Calculated properties

| formula | case | theory | remark | result |
|---|---|---|---|---|
| bare Ru(0001) surface | reaction Hf(MeCp)2Me(OMe) → C14H19HfO* + H* (by C-H scission; Hf(MeCp)2Me(OMe) = methoxo(methyl)bis(methylcyclopentadienyl)hafnium), 1.01 nm² cell, gas at 10 Pa | transition-state theory on rev-vdW-DF2//r2SCAN+rVV10 | this method missed its lab check on sticking probabilities; crowded by its periodic images; other bonds change too; the adsorbed molecule has a nearly broken bond | log10 of the site-normalised net rate (s⁻¹) at 150 °C, parallel reactions not considered 4.1; log10 of the site-normalised net rate (s⁻¹) at 250 °C, parallel reactions not considered 4.1; log10 of the site-normalised net rate (s⁻¹) at 350 °C, parallel reactions not considered 4.0; log10 of the site-normalised net rate (s⁻¹) at 450 °C, parallel reactions not considered 4.0 |
| HfO2(-111) (monoclinic, hydroxylated, terminal OH 2.3/nm², bridging OH 2.3/nm²) | reaction O-H* + RuCp2 → O-Ru(C5H5)* + CpH (RuCp2 = bis(cyclopentadienyl)ruthenium), 1.31 nm² cell, gas at 10 Pa | transition-state theory on optB88-vdW//r2SCAN+rVV10 | r2SCAN+rVV10 missed its lab check on sticking probabilities; an upper limit; the reference surface relaxed to a lower form | log10 of the site-normalised net rate (s⁻¹) at 150 °C, parallel reactions not considered -11.5; log10 of the site-normalised net rate (s⁻¹) at 250 °C, parallel reactions not considered -9.4; log10 of the site-normalised net rate (s⁻¹) at 350 °C, parallel reactions not considered -7.9; log10 of the site-normalised net rate (s⁻¹) at 450 °C, parallel reactions not considered -6.8 |
| Si(100)-2×1 fully covered by H–Si–Si–OH dimers with the same orientation along the row | reaction Si-H* + MoCl5 → Si-Cl* + MoHCl4 at a full inhibitor layer of (dimethylamino)trimethylsilane (bound by SiMe3(NMe2) + H* → SiC3H9* + C2H7N; 3.4 per nm²), less one molecule per cell,, 1.18 nm² cell, gas at 10 Pa | transition-state theory on rev-vdW-DF2//r2SCAN+rVV10 | not checked against measurements; an electron may have moved between the precursor and the surface; an unconfirmed saddle; with estimated vibrations | log10 of the site-normalised net rate (s⁻¹) at 250 °C, parallel reactions not considered -5.1; log10 of the site-normalised net rate (s⁻¹) at 400 °C, parallel reactions not considered -4.1; log10 of the site-normalised net rate (s⁻¹) at 550 °C, parallel reactions not considered -3.3 |
| bare TiN(100) slab | reaction Mo(CO)6 → Mo(CO)5* + CO* at a full inhibitor layer of CF3COOH (bound by CF3COOH → C2O2F3* + ½ H2; 5.6 per nm²), less one molecule per cell,, 1.78 nm² cell, gas at 10 Pa | transition-state theory on r2SCAN+rVV10 | not checked against measurements; from a constrained structure, not a true saddle; the product can fall back, so it assumes a further step that takes 1 s; with estimated vibrations | log10 of the site-normalised net rate (s⁻¹) at 150 °C, parallel reactions not considered -16.9; log10 of the site-normalised net rate (s⁻¹) at 250 °C, parallel reactions not considered -16.7; log10 of the site-normalised net rate (s⁻¹) at 350 °C, parallel reactions not considered -16.5 |
| α-cristobalite SiO2(101) with 4.9 single silanols per nm² | reaction O-H* + RuCp2 → O-Ru(C5H5)* + CpH (RuCp2 = bis(cyclopentadienyl)ruthenium), 1.63 nm² cell, gas at 10 Pa | transition-state theory on ωB97M-V//r2SCAN+rVV10 | r2SCAN+rVV10 missed its lab check on sticking probabilities; the product can fall back, so it assumes a further step that takes 1 s | log10 of the site-normalised net rate (s⁻¹) at 150 °C, parallel reactions not considered -21.1; log10 of the site-normalised net rate (s⁻¹) at 250 °C, parallel reactions not considered -16.1; log10 of the site-normalised net rate (s⁻¹) at 350 °C, parallel reactions not considered -12.7; log10 of the site-normalised net rate (s⁻¹) at 450 °C, parallel reactions not considered -10.3 |
| bare Cu(111) surface | reaction Ru(tmm)(CO)3 → Ru(tmm)(CO)2* + CO* (Ru(tmm)(CO)3 = tricarbonyl(trimethylenemethane)ruthenium) at a full inhibitor layer of imidazole (bound by imidazole → C3H3N2* + ½ H2; 6.1 per nm²), less one molecule per cell,, 1.48 nm² cell, gas at 10 Pa | transition-state theory on r2SCAN+rVV10 | not checked against measurements; a surface atom is drawn up, over an unknown barrier; an unconfirmed saddle; the product can fall back, so it assumes a further step that takes 1 s; with estimated vibrations | log10 of the site-normalised net rate (s⁻¹) at 150 °C, parallel reactions not considered -28.0; log10 of the site-normalised net rate (s⁻¹) at 250 °C, parallel reactions not considered -25.2; log10 of the site-normalised net rate (s⁻¹) at 350 °C, parallel reactions not considered -23.2 |
| bare W(110) surface | reaction Ru(tmm)(CO)3 → C7H5O3Ru* + H* (by C-H scission; Ru(tmm)(CO)3 = tricarbonyl(trimethylenemethane)ruthenium) at a full inhibitor layer of aniline (bound by aniline → C6H6N* + ½ H2; 2.7 per nm²), less one molecule per cell,, 1.48 nm² cell, gas at 10 Pa | transition-state theory on optB88-vdW//r2SCAN+rVV10 | not checked against measurements; assumes that the H is carried off; with estimated vibrations | log10 of the site-normalised net rate (s⁻¹) at 150 °C, parallel reactions not considered 4.2; log10 of the site-normalised net rate (s⁻¹) at 250 °C, parallel reactions not considered 4.2; log10 of the site-normalised net rate (s⁻¹) at 350 °C, parallel reactions not considered 4.1 |
| a-Si3N4 surface bearing 4.3 NH2 groups and 4.3 NH groups per nm² | reaction N-H* + Ru(EtCp)2 → N-Ru(EtCp)* + EtCpH (Ru(EtCp)2 = bis(ethylcyclopentadienyl)ruthenium) at a full inhibitor layer of 1,2-ethanedithiol (bound by ethanedithiol + NH2* → C2H5S2* + NH3; 3.4 per nm²), less one molecule per cell,, 1.16 nm² cell, gas at 10 Pa | transition-state theory on rev-vdW-DF2//r2SCAN+rVV10 | not checked against measurements; a lower path may exist; an unconfirmed saddle; its edge-sharing tetrahedra may be unusually reactive; one patch of a glass that a learned potential made; the reference layer relaxed to a lower form; the separated products may be too high; the slab has a lower form; with estimated vibrations | log10 of the site-normalised net rate (s⁻¹) at 150 °C, parallel reactions not considered -26.5; log10 of the site-normalised net rate (s⁻¹) at 250 °C, parallel reactions not considered -21.8; log10 of the site-normalised net rate (s⁻¹) at 350 °C, parallel reactions not considered -18.5 |
| Si0.5Ge0.5(100) surface with each dimer's Si bearing OH and its Ge bearing H, on alternate sides of the dimer row | reaction Ge-H* + Ru(tmm)(CO)3 → Ge-Ru(CO)3(tmm·H)* (Ru(tmm)(CO)3 = tricarbonyl(trimethylenemethane)ruthenium) at a full inhibitor layer of (dimethylamino)trimethylsilane (bound by SiMe3(NMe2) + H* → SiC3H9* + C2H7N; 3.3 per nm²), 1.22 nm² cell, gas at 10 Pa | transition-state theory on HSE06-D3(BJ)//r2SCAN+rVV10 | not checked against measurements; a structure isn't fully relaxed; from a constrained structure, not a true saddle; one random arrangement of the alloy; the final products' energy is unknown; with estimated vibrations | log10 of the site-normalised net rate (s⁻¹) at 150 °C, parallel reactions not considered -50.4; log10 of the site-normalised net rate (s⁻¹) at 250 °C, parallel reactions not considered -41.0; log10 of the site-normalised net rate (s⁻¹) at 350 °C, parallel reactions not considered -34.5 |
| bare Mo(110) surface | reaction MoO2Br2 → MoO2Br* + Br* at a full inhibitor layer of butanethiol (bound by BuSH → C4H9S* + ½ H2; 5.9 per nm²), 1.54 nm² cell, gas at 10 Pa | transition-state theory on rev-vdW-DF2//r2SCAN+rVV10 | not checked against measurements; from a constrained structure, not a true saddle; other bonds change too; the adsorbed precursor is ionized, so this holds only at about one per cell; the inhibitors move aside, over an unknown barrier; the top may be a constrained point on the way into the layer; with estimated vibrations | log10 of the site-normalised net rate (s⁻¹) at 250 °C, parallel reactions not considered -16.5; log10 of the site-normalised net rate (s⁻¹) at 400 °C, parallel reactions not considered -13.0; log10 of the site-normalised net rate (s⁻¹) at 550 °C, parallel reactions not considered -10.8 |
| bare cubic TaN(100), distorted | reaction Hf(NO3)4 → HfN2O7* + NO2* + NO3* (in which further bonds part too), 1.54 nm² cell, gas at 10 Pa | transition-state theory on optB88-vdW//r2SCAN+rVV10 | r2SCAN+rVV10 missed its lab check on sticking probabilities; a lower, reacted state exists; a structure isn't fully relaxed; an upper limit; its electronic state is in doubt; no saddle was found; other bonds change too; the ideal slab's distortion is peculiar to this cell | log10 of the site-normalised net rate (s⁻¹) at 150 °C, parallel reactions not considered 4.1; log10 of the site-normalised net rate (s⁻¹) at 250 °C, parallel reactions not considered 4.0; log10 of the site-normalised net rate (s⁻¹) at 350 °C, parallel reactions not considered 4.0; log10 of the site-normalised net rate (s⁻¹) at 450 °C, parallel reactions not considered 4.0 |
| OH/4H-SiC(0001) (one OH on every first-layer Si) | reaction O-H* + Mo(PhEt)2 → O-Mo(PhEt)(PhEt·H)* (Mo(PhEt)2 = bis(ethylbenzene)molybdenum), 0.98 nm² cell, gas at 10 Pa | transition-state theory on r2SCAN+rVV10 | this method missed its lab check on sticking probabilities; a lower path may exist; an electron probably moves on adsorption; crowded by its periodic images; on the hexagonally stacked one of this polytype's two terraces; the path runs on past a lower product; the product can fall back, so it assumes a further step that takes 1 s; with estimated vibrations | log10 of the site-normalised net rate (s⁻¹) at 150 °C, parallel reactions not considered -29.5; log10 of the site-normalised net rate (s⁻¹) at 250 °C, parallel reactions not considered -26.5; log10 of the site-normalised net rate (s⁻¹) at 350 °C, parallel reactions not considered -24.5; log10 of the site-normalised net rate (s⁻¹) at 450 °C, parallel reactions not considered -23.0 |
| OH-terminated amorphous Al2O3 (7.2 OH nm⁻²) | reaction O-[C3H9Si]* + MoO2(acac)2 → O-MoO(acac)2(O[C3H9Si])* (MoO2(acac)2 = bis(acetylacetonato)dioxomolybdenum) at a full inhibitor layer of (dimethylamino)trimethylsilane (bound by SiMe3(NMe2) + H* → SiC3H9* + C2H7N; 2.7 per nm²), 1.11 nm² cell, gas at 10 Pa | transition-state theory on ωB97M-V//r2SCAN+rVV10 | not checked against measurements; one patch of a glass that a learned potential made; the product can fall back, so it assumes a further step that takes 1 s; the slab has a lower form; with estimated vibrations | log10 of the site-normalised net rate (s⁻¹) at 150 °C, parallel reactions not considered -20.1; log10 of the site-normalised net rate (s⁻¹) at 250 °C, parallel reactions not considered -19.6; log10 of the site-normalised net rate (s⁻¹) at 350 °C, parallel reactions not considered -19.3 |
| hydroxylated wurtzite ZnO(0001), with 5.6 bridging OH per nm² | reaction O-[C3H9Si]* + MoO2Cl2 → O-MoOCl2(O[C3H9Si])* at a full inhibitor layer of (dimethylamino)trimethylsilane (bound by SiMe3(NMe2) + H* → SiC3H9* + C2H7N; 2.8 per nm²), 1.44 nm² cell, gas at 10 Pa | transition-state theory on optB88-vdW//r2SCAN+rVV10 | not checked against measurements; from a constrained structure, not a true saddle; other bonds change too; the polar slab has an unscreened field; the top may be a constrained point on the way into the layer; with estimated vibrations | log10 of the site-normalised net rate (s⁻¹) at 250 °C, parallel reactions not considered -10.0; log10 of the site-normalised net rate (s⁻¹) at 400 °C, parallel reactions not considered -8.1; log10 of the site-normalised net rate (s⁻¹) at 550 °C, parallel reactions not considered -7.0 |
| amorphous MoO3 with 4.1 OH per nm² (a model of molybdenum's native oxide), carrying the product of Ru(chd)(CO)3 → Ru(chd)(CO)2* + CO | reaction Ru(chd)(CO)2* + H2 → RuH(CO)2(chd·H)*, 1.46 nm² cell, gas at 10 Pa | transition-state theory on rev-vdW-DF2//r2SCAN+rVV10 | not checked against measurements; its electronic state is in doubt; one patch of a glass that a learned potential made; the precursor's own reaction is doubtful; the product can fall back, so it assumes a further step that takes 1 s; with estimated vibrations | log10 of the site-normalised net rate (s⁻¹) at 150 °C, parallel reactions not considered -8.7; log10 of the site-normalised net rate (s⁻¹) at 250 °C, parallel reactions not considered -9.0; log10 of the site-normalised net rate (s⁻¹) at 350 °C, parallel reactions not considered -9.3; log10 of the site-normalised net rate (s⁻¹) at 450 °C, parallel reactions not considered -9.4 |